Computed values

PBE predicts that the (001) surface of Mo (space group Im-3m) (9.5 Å film) has a surface energy of 3.18 J/m2. When Mo (bcc, Im-3m) is measured, the mean surface energy is 2.2 J/m².
PET-OMat-S (machine-learned potential) predicts that the (100) face of K₅Cl₃Br₂ (space group Immm, orthorhombic) (9.0 Å film) has a surface energy of 0.23 J/m2.
MACE-MPA-0+D3(BJ) (machine-learned potential) gives the (001) surface of TiGe2O6 (space group C2) (5.9 Å film) a surface energy of 1.62 J/m2.
MACE-MPA-0 (machine-learned potential) gives the (100) face of VWSi₄ (space group C2/m, monoclinic) (3.9 Å film) a surface energy of 2.11 J/m2.
SevenNet-0 (machine-learned potential) gives the (100) face of Ti₂GeSi₃ (space group C2, monoclinic) (8.4 Å film) a surface energy of 1.13 J/m2.
MACE-MPA-0 (machine-learned potential) gives the (100) face of TiNbO₄ (space group I4̄m2, tetragonal) (5.9 Å film) a surface energy of 0.77 J/m2.
PBEsol predicts that the (100) face of Pt₂GaSb (space group Pmn2₁, orthorhombic) (3.8 Å film) has a surface energy of 0.97 J/m2.
EAM (force field) gives the (111) face of iron (space group Fm3̄m, cubic) (7.9 Å film) a surface energy of 1.43 J/m2. In experiments on Fe (phase not stated), the mean surface energy is 1.95 J/m² (crystal-vapor).